Within r2SCAN, the Sn2BeMgAs4(100) surface (space group #82) (14.4 Å thin film) is found to have an EA of 3.72 eV.